Computed values

Q: What does optB88-vdW//r²SCAN+rVV10 give for the reaction Hf(NEtMe)4 → C12H31HfN4* + H* (by C-H scission; Hf(NEtMe)4 = tetrakis(ethylmethylamido)hafnium) at a full inhibitor layer of acetylacetone (enol) (bound by Hacac → C5H7O2* + ½ H2; 2.5 per nm²) on bare Ru(0001) (1.57 nm² cell) (remark: not checked against measurements; a product has no bond to the surface, and might desorb; the inhibitors move aside, over an unknown barrier)?
A: The reaction energy to the adsorbed products, relative to the separated reactants is -0.29 eV.

Task: estimate the r²SCAN+rVV10//rev-vdW-DF2 result for the elementary step NH$_2$* → NH* + H* on NH-precovered Mo(110) (7.1 NH/nm²) (1.12 nm² cell) (remark: not checked against measurements; the layer rearranges into a higher form than its reference, and a lower one may exist; the layer has a lower arrangement that the search missed; the search may have missed a lower arrangement of the layer).
Answer: reaction energy for separately adsorbed reactants and products -0.62 eV